Calculated properties

In3BAs2Sb2 in Cm, No. 8 by HISS+SOC → theoretical E_g (direct) 0.444 eV